* CuGaSe2 (space group P3m1), Zn substituting for Ga, 1 in 9: PBE+D3(BJ) (remark: doubtful: it includes the strain energy of another functional's geometry) substitution energy -0.6 eV
* CsCl-type IrAl, zinc-for-aluminum substitution (Zn_Al), 1-in-16 replacement: MACE-MPA-0 (machine-learned potential) substitution energy 1.2 eV
* Cd₂TiSnO₆ (space group R3), indium-for-cadmium substitution (In_Cd) (site 1 of 2), 1-in-8 replacement: GGA-PBEsol substitution energy -0.1 eV
* V₅B₂Si (space group Fmmm), niobium-for-vanadium substitution (Nb_V) (3-fold site), 1-in-20 replacement: LDA (remark: doubtful: it includes the strain energy of another functional's geometry) substitution energy 0.4 eV
* nisbite (nickel diantimonide), bismuth-for-antimony substitution (Bi_Sb), 1-in-16 replacement: revPBE (remark: doubtful: it includes the strain energy of another functional's geometry) substitution energy 0.3 eV
* chalcopyrite zinc germanium diarsenide (space group I4̄2d), sulfur-for-arsenic substitution (S_As), 1-in-16 replacement: GGA-PBE (remark: doubtful) substitution energy 0.1 eV
* ordered W₀.₅Mo₀.₅SeTe (space group P6̄m2), tantalum-for-molybdenum substitution (Ta_Mo), 1-in-4 replacement: r²SCAN (remark: doubtful: it includes the strain energy of another functional's geometry) substitution energy 0.1 eV
* Sr₂TiTaO₆ (space group P4/mmm), tin-for-titanium substitution (Sn_Ti), 1-in-4 replacement: MACE-MPA-0 (machine-learned potential) substitution energy 5.2 eV
* cubic aluminium antimonide, phosphorus-for-antimony substitution (P_Sb), 1-in-16 replacement: PET-OMAD-S (machine-learned potential) substitution energy -0.6 eV
* CaCdF₄ (space group P4/mmm), yttrium-for-cadmium substitution (Y_Cd), 1-in-4 replacement: WC (remark: doubtful: it includes the strain energy of another functional's geometry) substitution energy -5.5 eV
* beta-disodium disulfide, phosphorus-for-sulfur substitution (P_S), +1% biaxial strain in the (0001) plane, 1/16 doping: SevenNet-l3i5 (machine-learned potential) substitution energy 1.2 eV
* ordered Ga₀.₂₅Al₀.₇₅N (space group P3m1), silicon-for-gallium substitution (Si_Ga), 1-in-4 replacement: PET-OMat-S (machine-learned potential) substitution energy -0.8 eV